[DFT-PBE] Sr2MnSnO6 [P4/mmm] (remark: not the ground state; doubtful): density of states within about 0.2 eV of the Fermi level = 0.082 states/eV per atom, spin polarisation near the Fermi level = 57.46 %
[DFT (LDA)] AuCoPtSn [F-43m]: density of states within about 0.2 eV of the Fermi level = 1.523 states/eV per atom, mean Fermi velocity = 2.301 10⁵ m/s, spin polarisation near the Fermi level = -71.28 %, largest spin moment on one atom = 1.483 μB
[DFT (LDA)] MnS [P63/mmc] (remark: doubtful): density of states within about 0.2 eV of the Fermi level = 0.198 states/eV per atom
[DFT (LDA)] Heusler FeCo2Ge [Fm-3m], at 2.5 GPa (remark: doubtful): density of states within about 0.2 eV of the Fermi level = 0.940 states/eV per atom, spin polarisation near the Fermi level = -55.88 %
[PBE+D3(BJ)] ordered In0.75Ga0.25Sb [P3m1] (remark: doubtful): density of states within about 0.2 eV of the Fermi level = 0.027 states/eV per atom
[DFT (LDA)] PbCd4Te5 [C2/m]: density of states within about 0.2 eV of the Fermi level = 0.143 states/eV per atom
[MS2] HfZrCN [P2/m]: density of states within about 0.2 eV of the Fermi level = 0.243 states/eV per atom
[DFT-PBEsol] LiPd2Sn [Fm-3m]: density of states within about 0.2 eV of the Fermi level = 0.396 states/eV per atom, mean Fermi velocity = 8.711 10⁵ m/s, shear modulus (Hill average) = 24.34 GPa, Young's modulus (Hill average) = 68.59 GPa, elastic constant C11 = 130.9 GPa, elastic constant C12 = 122.7 GPa
[MS2] NbP [P-6m2], -1.5% biaxial strain parallel to (0001): density of states within about 0.2 eV of the Fermi level = 0.177 states/eV per atom, mean Fermi velocity = 3.290 10⁵ m/s
[optB88-vdW] gamma′-TaCo3, -0.75% biaxial strain parallel to (110): density of states within about 0.2 eV of the Fermi level = 1.006 states/eV per atom, mean Fermi velocity = 2.542 10⁵ m/s, energy relative to the unstrained cell = 1.878 meV/atom, mean in-plane stress, positive in tension = -3.639 GPa
[DFT-PBEsol] Zr2CN [P4/mmm], -2.4% biaxial strain parallel to (001): density of states within about 0.2 eV of the Fermi level = 0.249 states/eV per atom, mean Fermi velocity = 8.049 10⁵ m/s
[DFT-PBE] ZrGa2 [Fddd], on the lattice of ZrSn2: density of states within about 0.2 eV of the Fermi level = 1.122 states/eV per atom
[DFT-r2SCAN] ordered Ge0.25Si0.75C [Pmm2], at 2 GPa: density of states within about 0.2 eV of the Fermi level = 0.172 states/eV per atom
[DFT (LDA)] Cu2IrGa [Fm-3m], at 10 GPa: density of states within about 0.2 eV of the Fermi level = 0.429 states/eV per atom, mean Fermi velocity = 7.060 10⁵ m/s
[vdW-DF-C09] Co2PtNi [Cmmm], -2.25% uniaxial strain along [001]: density of states within about 0.2 eV of the Fermi level = 1.080 states/eV per atom, mean Fermi velocity = 3.299 10⁵ m/s, spin polarisation near the Fermi level = -64.28 %, largest spin moment on one atom = 1.620 μB
[DFT-PBE] HfTa4C5 [R-3m], +1% biaxial strain in the (0001) plane: density of states within about 0.2 eV of the Fermi level = 0.271 states/eV per atom
[DFT-PBEsol] TeMoO6 [P4/mmm], cell parameters taken from WMoO6 (remark: doubtful): density of states within about 0.2 eV of the Fermi level = 0.178 states/eV per atom
[DFT (LDA)] CdPbSe2 [P4/mmm]: density of states within about 0.2 eV of the Fermi level = 0.169 states/eV per atom, shear modulus (Hill average) = 31.45 GPa, Young's modulus (Hill average) = 81.18 GPa, elastic constant C11 = 105.5 GPa, elastic constant C12 = 62.01 GPa, elastic constant C13 = 26.00 GPa
[rev-vdW-DF2] NaAl2As2 [R-3m], cell parameters taken from NaSn2As2: density of states within about 0.2 eV of the Fermi level = 0.287 states/eV per atom, Drude plasma energy (mean over directions) = 2.923 eV, Drude plasma energy (in the basal plane) = 3.191 eV, Drude plasma energy (along c) = 2.296 eV, resistivity times mean free path, ρλ (mean over directions) = 34.89 10⁻¹⁶ Ω m², resistivity times mean free path, ρλ (in the basal plane) = 28.81 10⁻¹⁶ Ω m²
[DFT-r2SCAN] InNiO3 [P4mm] (remark: not the ground state): density of states within about 0.2 eV of the Fermi level = 0.157 states/eV per atom, spin polarisation near the Fermi level = 84.95 %, largest spin moment on one atom = 0.842 μB
[DFT-PBEsol] C15 HfNi2 [Fd-3m]: density of states within about 0.2 eV of the Fermi level = 0.634 states/eV per atom
[DFT-PBE] GaAlO3 [Pm-3m]: density of states within about 0.2 eV of the Fermi level = 0.456 states/eV per atom
[DFT (LDA)] hcp Ru [P63/mmc]: density of states within about 0.2 eV of the Fermi level = 0.764 states/eV per atom, mean Fermi velocity = 7.034 10⁵ m/s
[DFT-PBEsol] CoNi2Cu [P2/m]: density of states within about 0.2 eV of the Fermi level = 1.286 states/eV per atom, mean Fermi velocity = 2.447 10⁵ m/s, spin polarisation near the Fermi level = -72.86 %, largest spin moment on one atom = 1.729 μB